Computed values

Task: estimate the r2SCAN+rVV10//rev-vdW-DF2 result for SiH3OC(CH3)(CHC(CH3)(O))* → SiH2OC(CH3)(CHC(CH3)(O))* + H* on Ru(0001) (remark: the same calculation in rev-vdW-DF2 missed its lab check; it probably has a faster way to split; no saddle, as the path falls straight to the products; a reactant or product has no intact minimum).
Answer: peak energy of the proposed reaction pathway with respect to the gaseous reactant -4.85 eV

Task: estimate the rev-vdW-DF2 result for the Zn(C2H5)2* fragmentation step giving Zn(C2H5)* + C2H5* on an Rh(111) slab (remark: this method missed its lab check; it probably has a faster way to split; no saddle, as the path falls straight to the products; a reactant or product has no intact minimum).
Answer: peak energy of the proposed reaction pathway with respect to the gaseous reactant -1.42 eV

Task: estimate the RPBE//rev-vdW-DF2 result for the reaction SiHF3* → SiF3* + H* on Mo(110) (remark: it probably has a faster way to split; no saddle, as the path falls straight to the products; the top lies below the separated reactants or products).
Answer: peak energy of the proposed reaction pathway with respect to the gaseous reactant 0.16 eV